Computed values

PBEsol, Reuss's bound at 300 K predicts that CeCo12B6 (R-3m) has a Reuss lower bound on the bulk modulus at T = 300 K from GGA-PBEsol of 228.1 GPa. r²SCAN predicts that TaH (P4/nmm) has a lowest optical phonon frequency of 150 cm^-1, a highest Γ-point phonon frequency without LO–TO splitting of 1269 cm^-1 and a ν(H) with the other atoms fixed of 1228 cm^-1. r2SCAN+rVV10 gives YScCl6 (R3) a mean atomic volume of 27.6 Å³/atom. r²SCAN predicts that MgCoRhO4 (Imma) has a mean atomic volume of 10.3 Å³/atom. r2SCAN, of the electrons alone, at long wavelengths gives LaBiS3 (Pnma) a refractive index of 2.991 and a Δn of 0.236. r²SCAN gives Sr3UO6 (P21/c) a computed band gap E_g of 2.47 eV. HSE gives RbTe (P-62m) a computed band gap E_g of 1.24 eV. r2SCAN+D4 predicts that GaBrCl (C2/m) has a mean atomic volume of 29.6 Å³/atom. r²SCAN predicts that Li2SiS3 (Imm2) has a reflectivity at 58.4 nm (TDDFT) of 7.9 %, a reflectivity at 30.4 nm (TDDFT) of 0.17 %, a TDDFT absorption depth at 58.4 nm of 22.4 nm, a TDDFT absorption depth at 30.4 nm of 405.8 nm and a ratio of the absorption depth at 30.4 nm to that at 58.4 nm of 18.1. r2SCAN+rVV10 predicts that K2ZnGeS4 (P42/nnm) has a computed minimum direct band gap of 2.05 eV. r2SCAN with independent particles and r2SCAN's gap, where absorption reaches 1 per μm gives lead thiocyanate (C2/c) (gap: own, wavelength: 589, thickness: 500) (remark: by direct transitions alone, 0.11 eV above the indirect gap) an absorption onset (α = 1 μm⁻¹) of 3.04 eV. r2SCAN+rVV10 with independent particles and HSE06's gap predicts that Na2CuAs (Cmcm) has a high-frequency dielectric constant ε_∞ in the independent-particle approximation of 9.06, a polarization anisotropy of the absorption onset of 0.49 eV, a theoretical maximum solar cell efficiency for a film 500 nm thick of 25.3 % and an optical absorption coefficient α at 589 nm of 28.27 per μm. r2SCAN+rVV10 predicts that TiSiS4 (C2/m) has a minimum optical phonon frequency at q = 0 of 76 cm^-1 and a highest Γ-point phonon frequency including LO–TO splitting of 582 cm^-1. r²SCAN gives VCoP2 (P-3m1) a mean atomic volume of 13.0 Å³/atom. r²SCAN predicts that Al2Hf5N3 (R-3m) has a net magnetization of 0.00 Bohr magnetons per atom. r²SCAN gives PbBO2F (P21) (remark: without LO-TO splitting) an ω_max(Γ) of 1465 cm^-1. r2SCAN with independent particles and HSE06's gap, at 589 nm gives BiAuO2 (P21/m) (gap: HSE06, wavelength: 589, thickness: 500) a 589 nm refractive index of 2.78 and a birefringence at a wavelength of 589 nm of 0.352. r²SCAN predicts that M'-lutetium tantalate (P2/c) has a highest Γ-point phonon frequency without LO–TO splitting of 821 cm^-1, a position of the strongest Raman peak between 120 and 400 cm⁻¹ of 284 cm^-1, a Raman scattering efficiency of the strongest peak in the 120–400 cm⁻¹ range of 98.7 10⁻⁹ per cm and steradian, a total Raman dS/dΩ (non-LO modes, 120–400 cm⁻¹) of 280.2 10⁻⁹ per cm and steradian and a Raman peak area ratio A(strongest, 120–400 cm⁻¹)/A(total above 50 cm⁻¹) for non-LO modes of 13 %. r²SCAN gives Ac3BeAlS7 (P63) a mean atomic volume of 24.2 Å³/atom. r²SCAN gives LaCo2B2N (I4/mmm) a bulk resistivity at room temperature of 22.7 μΩ·cm. r²SCAN gives NbP3 (Pnma) a theoretical density of 4.71 g/cm^3, an energy above the convex hull of competing phases of 53 meV atom⁻¹, a crystal binding energy relative to isolated atoms of 4.67 eV per atom and a density of states at the Fermi level of 0.29 per eV per atom. r²SCAN gives SrCa2CdO4 (Cmmm) a mean atomic volume of 14.4 Å³/atom. r²SCAN gives Ge2TeSe (R3m) a computed Kane parameter E_p for the transition across the lowest direct bandgap of 2.16 eV. isotropic Eliashberg theory in PBEsol predicts that HgSb2 (P-3m1) has an isotropic Migdal–Eliashberg critical temperature of 1.9 K. r²SCAN predicts that NaLiS (P63/mmc) has a net magnetization of 0.00 Bohr magnetons per atom. r²SCAN predicts that LuAgS2 (Pnma) has a computed Kane parameter E_p for the transition across the lowest direct bandgap of 1.18 eV. r2SCAN+rVV10 gives Cs2HgPdI6 (I4/mmm) a heat of formation of -0.92 eV per atom. phonons alone in r2SCAN, at 300 K predicts that Sc2B3H (R-3m) has an electronic mean free path ℓ at T = 300 K calculated with r²SCAN of 10.2 nm. r2SCAN+rVV10 predicts that Cd(OH)2 (P-3m1) has a heat of formation of -1.19 eV per atom. Experimentally, Cd(OH)2 (P-3m1) has a formation enthalpy of -560.7 kJ/mol (298.15 K, precipitated). HSE predicts that monocalcium aluminate (P21/c) has an ε_∞ of 2.71, a minimum optical phonon frequency at q = 0 of 68 cm^-1, a highest Γ-point phonon frequency including LO–TO splitting of 937 cm^-1 and a reciprocal effective permittivity for polarons (1/ε∞ − 1/ε0) of 0.272. HSE gives LaZnSbO (P4/nmm) a net magnetization of 0.00 Bohr magnetons per atom. GGA-PBEsol gives Cu2BeF6 (Pnma) a total (electronic + ionic) dielectric constant of 6.6.